Calculated properties

Q: What does RPBE//rev-vdW-DF2 give for HCOO on Ir(111) (1.03 nm² of surface per periodic cell)?
A: The average formation energy per adsorbate at a coverage of 1.0 nm⁻², relative to gas-phase H2O, CH4 and H2 is 2.03 eV, the average formation energy per adsorbate at a coverage of 2.9 nm⁻², relative to gas-phase H2O, CH4 and H2 is 2.07 eV, the average formation energy per adsorbate at a coverage of 4.8 nm⁻², relative to gas-phase H2O, CH4 and H2 is 2.11 eV, the average formation energy per adsorbate at a coverage of 5.8 nm⁻², relative to gas-phase H2O, CH4 and H2 is 2.13 eV, the average formation energy per adsorbate at a coverage of 6.8 nm⁻², relative to gas-phase H2O, CH4 and H2 is 2.16 eV and the average formation energy per adsorbate at a coverage of 7.8 nm⁻², relative to gas-phase H2O, CH4 and H2 is 2.24 eV.

Q: What does HSE06 on r2SCAN geometries give for a Ga atom (bonded to 5 O; 3.58 Å from the defect) at an O vacancy holding one H (charge -1; as H on metal; the missing O was bonded to 1 In, 1 Ga and 2 Zn; nearest metals Zn at 1.6 Å, Zn at 1.9 Å, Ga at 2.2 Å, In at 2.6 Å and Ga at 3.0 Å) in amorphous InGaZnO4 (cooled at 3 K/ps) (remark: such values missed their lab check; a learned potential made the glass; metals trap two of the electrons, and in HSE06 such forms are almost never as stable as charge +1)?
A: The C_Q(⁷¹Ga) is -16.9 MHz.

Q: What does ωB97M-V/SMD//B3LYP-D4 give for the reaction of the HF2⁻ anion with Ge(GeH3)(SiH3)(OH)–SiH3 (model compound for SiGe) that cleaves the Ge–Si linkage in water (extra explicit H2O: 3, etchant: 1 mol/L, pathway: direct, no adduct) (remark: this method missed its lab check)?
A: The relative Gibbs energy of the pre-reactive complex (25 °C, separated reactants as zero) is 20.0 kJ mol⁻¹, the G(intermediate) − G(separated reactants) at 25 °C (bond broken, new group on the center) is 135.1 kJ mol⁻¹, the free energy of the second transition state (3 hydrogen transfers) with respect to the isolated reactants at 25 °C is 142.6 kJ mol⁻¹ and the relative Gibbs energy of the post-reaction complex (25 °C, separated reactants as zero) is -13.3 kJ mol⁻¹.

Q: What does optB88-vdW//rev-vdW-DF2 give for acac* → CH3C(O)CHC(CH2)O* + H* on the Ni(111) surface (acac: acetylacetonate) (remark: the same calculation in rev-vdW-DF2 missed its lab check)?
A: The activation barrier relative to the adsorbed reactant is 0.74 eV.

Q: What does HSE06-D3(BJ)//r2SCAN+rVV10 give for the etch step (*N)2SiF2 + CF4(g) → (*N)SiF3 + *N(CF3) (CF4 breaking the Si-N back bond; once the site has reacted with 1 HF) on amorphous Si3N4 with 4.3 F and 4.3 NH per nm² (at the Si that starts bonded to F at 1.58, F at 1.58, N at 1.72 and N at 1.74 Å, whose 1.72 Å bond breaks, 1.16 nm² cell) (remark: r2SCAN+rVV10 missed its lab check on barriers; its edge-sharing tetrahedra may be unusually reactive; one patch of a glass that a learned potential made; one site of one small amorphous model; the surface is metastable, as it has a lower form)?
A: The activation energy from the adsorbed state is 4.00 eV, the energy of the transition state with respect to the infinitely separated reactants is 3.75 eV, the back-reaction barrier is 4.44 eV and the overall E_a (max. rise from any state to a later state) is 4.00 eV.

Task: estimate the ωB97M-V//ωB97X-D3(BJ) result for the gas-phase dissociation Ti(MeCp)Cl3⁺ → TiCl3 + MeCp⁺ (remark: not checked against measurements; a ground state's spin is unsure).
Answer: ΔE_diss(0 K) 2.00 eV

Q: What does r2SCAN+rVV10 give for the reaction O-H* + Ru(cymene)(chd) → O-Ru(chd)(cymene·H)* (Ru(cymene)(chd) = (1,3-cyclohexadiene)(p-cymene)ruthenium) on amorphous TiO2 with 4.1×10¹⁴ OH/cm² (cell footprint 1.46 nm²) (remark: one patch of a glass that a learned potential made)?
A: The H–C bond length of the newly formed bond in the product is 1.09 angstrom and the Ru–O bond length of the newly formed bond in the product is 2.09 angstrom.

Task: estimate the r2SCAN+rVV10 result for the reaction GeCl2(g) → GeCl2* (addition to dangling bonds; the Ge atom bridges the two sites) at the two atoms of one dimer (bare Si and bare Si) on otherwise hydrogen-terminated Si(001) 2x1 surface (cell cross-section 2.36 nm² parallel to the surface) (remark: this method missed its lab check on barriers; a barrierless path may exist; a lower path may exist).
Answer: activation energy from the adsorbed state 1.30 eV, E_TS − E(separated reactants) -1.02 eV and reverse barrier height E_b,rev 0.89 eV

Task: estimate the r2SCAN+rVV10 result for W on As's site in As2Se3 [C2/m] (on the 4i site with 6 Se neighbours at a mean 2.68 Å) (remark: this charge state isn't settled).
Answer: shortest W–As separation, defect charge -1 2.58 angstrom, off-centre displacement of the W atom at charge -1 0.56 angstrom, shortest W–As separation, defect charge -3 2.41 angstrom and off-centre displacement of the W atom at charge -3 0.49 angstrom

Q: What does ωB97M-V/C-PCM//B3LYP-D4 give for the In-N bond-breaking step in wet etching of InN (modeled by the In(OH)2(H2O)-NHIn(OH)2(H2O) cluster) by liquid water (pure-water hydrolysis, 3 explicit water molecules added) (remark: this method missed its lab check; the change with temperature is unreliable; the metal has fewer neighbors than in many solids, so may react far more easily than its film; the metal may hold too few waters; ωB97M-V's barriers on metals are below measured ones; forms with a further bridge, which can be much lower, were left out)?
A: The common logarithm of the transition-state theory (TST) rate per bond per second in pure water at 80 °C is 3.3 and the common logarithm of the transition-state theory (TST) rate per bond per second in pure water at 160 °C is 5.1.

Task: estimate the LAK ΔSCF on r2SCAN geometries result for the nearest metal to an H on metal at interstitial H (charge -1) in amorphous 5:1:3 indium-gallium-zinc oxide (remark: not checked against measurements; a learned potential made the glass; some sites include a lasting rearrangement of the glass; most sites probably have a lower form).
Answer: In 3d XPS BE shift variability between sites where the probed atom is In (1 SD, n = 9) 0.20 eV and Zn 2p XPS BE shift variability between sites where the probed atom is Zn (1 SD, n = 7) 0.15 eV

Q: What does PBE0-D3(BJ)/SMD//B3LYP-D4 give for the aqueous cleavage of the Si-O bond of Si(C2H5)(OH)2-OSiH3 (a cluster model of a low-k film or a silane's monolayer) by H3PO4 (3 further explicit waters, etchant at 1 mol/L, associative path) (remark: this method missed its lab check)?
A: The relative Gibbs energy of the pre-reactive complex (25 °C, separated reactants as zero) is 12.7 kJ mol⁻¹, the G_rel of the Si–O bond-forming, H-transfer transition state TS1 (25 °C, zero at separated reactants) is 75.4 kJ mol⁻¹, the Gibbs energy of the addition intermediate at 25 °C measured from the isolated reactants is 57.6 kJ mol⁻¹, the relative Gibbs energy of TS2 at 25 °C (Si-O cleavage and 3 H transfers, separated reactants set to zero) is 77.5 kJ mol⁻¹ and the relative Gibbs energy of the post-reaction complex (25 °C, separated reactants as zero) is 24.5 kJ mol⁻¹.

Task: estimate the transition-state theory on optB88-vdW//r2SCAN+rVV10 result for MoO2Cl2 adsorbed on a full inhibitor layer of benzenethiol (bound by PhSH → C6H5* + S* + ½ H2; 2.0 per nm²), less one molecule per cell, on bare (110) face of molybdenum (cell footprint 1.54 nm²) (remark: not checked against measurements; with estimated vibrations).
Answer: E_a(molecular desorption, 400 °C) in the Arrhenius rate law 4.55 eV, log10(k_des/s⁻¹) for molecular desorption at 250 °C -25.7, log10(k_des/s⁻¹) for molecular desorption at 400 °C -15.9 and log10(k_des/s⁻¹) for molecular desorption at 550 °C -9.7

Task: estimate the transition-state theory on r2SCAN+rVV10 result for the reaction [C4H9O3P]H* + Hf(NEtMe)4 → [C4H9O3P]Hf(NEtMe)3* + HNEtMe (Hf(NEtMe)4 = tetrakis(ethylmethylamido)hafnium) at a full inhibitor layer of butylphosphonic acid (bound by BuPO3H2 → PC4H10O3* + ½ H2; 5.4 per nm²), less one molecule per cell, on bare Cu(111) (1.48 nm² cell, gas at 10 Pa) (remark: not checked against measurements; a chelated product may be lower; a product has no bond to the surface, and might desorb; an unconfirmed saddle; the reference layer relaxed to a lower form; the separated products may be too high; with estimated vibrations).
Answer: lg(r_net / s⁻¹) per site, competing pathways excluded, T = 150 °C -16.4, lg(r_net / s⁻¹) per site, competing pathways excluded, T = 250 °C -14.4 and lg(r_net / s⁻¹) per site, competing pathways excluded, T = 350 °C -13.0

Q: What does ωB97X-D3(BJ) give for gas-phase ligand exchange between TaCl5 and Al(C2H5)3 to form Ta(C2H5)Cl4 and Al(C2H5)2Cl?
A: The change in entropy from reactants to products at 298 K and 1 bar is 11.3 J/(mol K) and the zero-point vibrational energy contribution to the heat of reaction is 3.6 kJ mol⁻¹.

Q: What does HSE06 on r2SCAN+rVV10 geometries give for rock-salt Al0.67Sc0.33N co-doped with 4.17 at.% Zn and 4.17 at.% Ti (cation basis) (relaxed lattice parameters and positions (zero stress), one Al28Sc16Ti2Zn2N48 SQS, no configurational averaging) (remark: this method missed its lab check)?
A: The calculated band gap (counting any defect levels) is 2.21 eV.